Simulation summary

Task: estimate the r2SCAN+rVV10 result for HfO₂:Er (Pca2₁, 18.8% cation-site substitution, 4.69% of O sites vacant for charge balance) (fully relaxed, one Hf₂₆Er₆O₆₁ special quasirandom structure (SQS), single-domain, x_1 along the long axis and x_3 along P, with P referenced to fluorite) (remark: not checked against measurements; the polar phase is strongly distorted).
Answer: elastic constant C44 75 GPa, elastic constant C55 61 GPa and elastic constant C66 85 GPa

Task: estimate the DFT (LDA) result for Y,Ta-codoped polar orthorhombic HfO₂ (Pca2₁) with 6.25% Y and 6.25% Ta on the cation sites ((001)-oriented film, ε = +2% (biaxial), one Hf₂₈Y₂Ta₂O₆₄ special quasirandom structure, monodomain, x1 along the long cell axis, x3 along P referenced to fluorite) (remark: not checked against measurements).
Answer: elastic constant C44 90 GPa, elastic constant C55 83 GPa and elastic constant C66 118 GPa

Q: What does DFT-PBEsol give for Hf₀.₅Zr₀.₅O₂:Sc (Pca2₁, 12.5% cation-site substitution, 3.12% of O sites vacant for charge balance) ((111)-oriented film, ε = +2% (biaxial), one Hf₁₄Zr₁₄Sc₄O₆₂ special quasirandom structure, monodomain, x1 along the long cell axis, x3 along P referenced to fluorite) (remark: not checked against measurements; the polar phase is strongly distorted)?
A: The elastic constant C44 is 37 GPa, the elastic constant C55 is 23 GPa and the elastic constant C66 is 50 GPa.

Q: What does r2SCAN+rVV10 give for polar orthorhombic (Pca21) ZrO2 with Sc on 6.25% of the cation sites and compensating vacancies on 1.56% of the O sites ((001) film at -3% biaxial strain, one quasi-random Zr30Sc2O63 cell, single domain, axis 1 the long one and 3 along the polarization as counted from fluorite) (remark: not checked against measurements)?
A: The elastic constant C44 is 84 GPa, the elastic constant C55 is 96 GPa and the elastic constant C66 is 139 GPa.

Q: What does DFT (LDA) give for polar orthorhombic HfO₂ with Ce substituting for 6.25% of the cations ((111)-oriented film, ε = +2% (biaxial), one Hf₃₀Ce₂O₆₄ special quasirandom structure, monodomain, x1 along the long cell axis, x3 along P referenced to fluorite) (remark: not checked against measurements)?
A: The elastic constant C44 is 86 GPa, the elastic constant C55 is 78 GPa and the elastic constant C66 is 119 GPa.

Q: What does DFT (LDA) give for polar Pca21 HfO₂ containing 6.25 Al atoms per 100 cation sites and 1.56 compensating vacancies per 100 O sites (dopants successively filling adjacent cation sheets normal to [001]) (unstressed Hf₃₀Al₂O₆₃ supercell, single-domain, long axis labelled 1, positive 3 along the polarization relative to the fluorite parent phase) (remark: not checked against measurements)?
A: The elastic constant C44 is 84 GPa, the elastic constant C55 is 85 GPa and the elastic constant C66 is 130 GPa.

Task: estimate the r2SCAN+rVV10 result for ZrO₂:B (Pca2₁, 6.25% cation-site substitution, 1.56% of O sites vacant for charge balance) (fully relaxed, one Zr₃₀B₂O₆₃ special quasirandom structure (SQS), single-domain, x_1 along the long axis and x_3 along P, with P referenced to fluorite) (remark: not checked against measurements).
Answer: elastic constant C44 71 GPa, elastic constant C55 76 GPa and elastic constant C66 107 GPa

Task: estimate the DFT (LDA) result for polar orthorhombic (Pca21) Hf0.5Zr0.5O2 with Se on 3.12% of the anion sites (stress-free, one quasi-random Hf16Zr16O62Se2 cell, single domain, axis 1 the long one and 3 along the polarization as counted from fluorite) (remark: not checked against measurements).
Answer: elastic constant C44 58 GPa, elastic constant C55 93 GPa and elastic constant C66 130 GPa

Task: estimate the DFT-HSE06 result for polar orthorhombic (Pca21) Hf0.5Zr0.5O2 (stress-free, one quasi-random Hf16Zr16O64 cell, single domain, axis 1 the long one and 3 along the polarization as counted from fluorite) (remark: not checked against measurements).
Answer: elastic constant C44 95 GPa, elastic constant C55 88 GPa and elastic constant C66 130 GPa

Q: What does DFT-HSE06 give for Hf₀.₅Zr₀.₅O₂:Ga (Pca2₁, 18.8% cation-site substitution, 4.69% of O sites vacant for charge balance) (fully relaxed, one Hf₁₃Zr₁₃Ga₆O₆₁ special quasirandom structure (SQS), single-domain, x_1 along the long axis and x_3 along P, with P referenced to fluorite) (remark: not checked against measurements)?
A: The elastic constant C44 is 74 GPa, the elastic constant C55 is 45 GPa and the elastic constant C66 is 85 GPa.

Task: estimate the DFT-HSE06 result for Pca2_1 ZrO₂:(Y,Gd) with 6.25% Y and 6.25% Gd on the cation sublattice and 3.12% charge-compensating V_O on the O sublattice (fully relaxed, one Zr₂₈Y₂Gd₂O₆₂ special quasirandom structure (SQS), single-domain, x_1 along the long axis and x_3 along P, with P referenced to fluorite) (remark: not checked against measurements; a more distorted form of the stress-free polar phase is lower).
Answer: elastic constant C44 72 GPa, elastic constant C55 62 GPa and elastic constant C66 96 GPa

Task: estimate the DFT (LDA) result for Pca2_1 Hf₀.₅Zr₀.₅O₂:(La,Ce) with 6.25% La and 3.12% Ce on the cation sublattice and 1.56% charge-compensating V_O on the O sublattice (fully relaxed, one Zr₁₅Hf₁₄La₂CeO₆₃ special quasirandom structure (SQS), single-domain, x_1 along the long axis and x_3 along P, with P referenced to fluorite) (remark: not checked against measurements).
Answer: elastic constant C44 83 GPa, elastic constant C55 79 GPa and elastic constant C66 112 GPa

Task: estimate the DFT-PBEsol result for ZrO₂:Ca (Pca2₁, 3.12% cation-site substitution, 1.56% of O sites vacant for charge balance) ((001)-oriented film, ε = 0% (biaxial), one Zr₃₁CaO₆₃ special quasirandom structure, monodomain, x1 along the long cell axis, x3 along P referenced to fluorite) (remark: not checked against measurements).
Answer: elastic constant C44 77 GPa, elastic constant C55 76 GPa and elastic constant C66 108 GPa

Q: What does DFT-r2SCAN give for polar orthorhombic (Pca21) HfO2 with Si on 6.25% of the cation sites ((001) film at -1% biaxial strain, one quasi-random Hf30Si2O64 cell, single domain, axis 1 the long one and 3 along the polarization as counted from fluorite) (remark: not checked against measurements)?
A: The elastic constant C44 is 88 GPa, the elastic constant C55 is 53 GPa and the elastic constant C66 is 110 GPa.

Q: What does DFT-r2SCAN give for polar orthorhombic (Pca21) ZrO2 with Al on 12.5% of the cation sites, Si on 6.25% of the cation sites and compensating vacancies on 3.12% of the O sites (stress-free, one quasi-random Zr26Al4Si2O62 cell, single domain, axis 1 the long one and 3 along the polarization as counted from fluorite) (remark: not checked against measurements; the polar phase is strongly distorted)?
A: The elastic constant C44 is 64 GPa, the elastic constant C55 is 16 GPa and the elastic constant C66 is 65 GPa.

Q: What does r2SCAN+rVV10 give for ZrO₂:B (Pca2₁, 12.5% cation-site substitution, 3.12% of O sites vacant for charge balance) (fully relaxed, one Zr₂₈B₄O₆₂ special quasirandom structure (SQS), single-domain, x_1 along the long axis and x_3 along P, with P referenced to fluorite) (remark: not checked against measurements; the polar phase is strongly distorted)?
A: The elastic constant C44 is 59 GPa, the elastic constant C55 is 59 GPa and the elastic constant C66 is 66 GPa.